First-principles data

Heusler FeRu₂Sn, (001)-plane biaxial strain: +2.4% / LAK / net magnetization 1.14 μB per atom; vs lab value: unstrained FeRu2Sn (Heusler, Fm-3m): saturation moment per atom 0.825 μB (77 K, in a field of 7 kOe)
AlCoIrTi (No. 99) / PBEsol / net magnetization 0.23 μB per atom